DFT results

We ran DFT-HSE06 on Br2 Cl4 Rb2 Ru1(1 0 0) (I4/mmm) (thickness t = 3.6 Å) and found that its E_vac − E_VBM is 6.97 eV.